Computed values

Q: What does r²SCAN+rVV10 give for the reaction OH* + OctSH → C8H17S* + H2O (OctSH = 1-octanethiol) on amorphous SiO₂ with 4.1×10¹⁴ OH/cm² (2.90 nm² cell) (remark: one patch of a glass that a learned potential made; the slab has a lower form)?
A: The length of the new Si-S bond in the product is 2.09 Å.